DFT results

Formula & Symmetry & Case & Theory & Remark & Magnetic moment per atom [μB per atom] \\
\hline
Co$_2$Pt$_2$NiAl & C2/m, No. 12 & (010) surface, film thickness 7.4 Å & PBEsol & - & 0.7 \\
TiCr$_3$Te$_8$ & R$\bar{3}$m, No. 166 & - & r2SCAN+rVV10 & - & 0.6 \\
hcp Ni & P6$_3$/mmc, No. 194 & (11$\bar{2}$0) surface, film thickness 7.3 Å & r2SCAN & - & 0.7 \\
TiTaO$_4$ & - & (010) film, slab thickness of about 11 Å, surface indexed in the ordered cell & HSE06 & - & 0.2 \\
MnGeO$_3$ & C2/c, No. 15 & - & HSE06 & not the ground state & 1.0 \\
MoInO$_4$ & P2$_1$/c, No. 14 & (001) surface, film thickness 7.3 Å & r2SCAN & - & 0.0 \\
FeCoPtNi & I-4m2 & (100) surface, 7.3 Å film & r2SCAN+rVV10 & - & 1.6 \\
RuCo$_2$Ni & P$\bar{6}$m2, No. 187 & - & HSE06 & - & 1.5 \\
CoNi$_4$Cu$_2$ & C2/m, No. 12 & - & HSE06 & doubtful: the cell isn't fully relaxed & 0.7 \\
MoCo$_2$Ni & I$\bar{4}$m2, No. 119 & (100) surface, film thickness 7.1 Å & optB86b-vdW & - & 0.4 \\
ordered Mn$_2$Ga$_{0.5}$Al$_{0.5}$ & Cmmm, No. 65 & (100) surface, film thickness 7.8 Å & HISS & - & 2.5 \\
LaCoSb2 & P4/nmm & (100) surface, 4.3 Å film & r2SCAN & - & 0.0 \\
Ce2S3 & - & (001) film, about 8 Å thick, with Te for the outermost S & r2SCAN & - & 0.4 \\
Ti$_4$CoAg & P4/mmm, No. 123 & (110) surface, film thickness 8.3 Å & r2SCAN+rVV10 & - & 0.4 \\
IrCo$_5$ & Cm, No. 8 & (010) surface, film thickness 7.6 Å & GAM & - & 1.7 \\
corundum-type V$_2$O$_3$ & R$\bar{3}$c, No. 167 & (10$\bar{1}$1) surface, film thickness 4.0 Å & HSE12 & - & 0.4 \\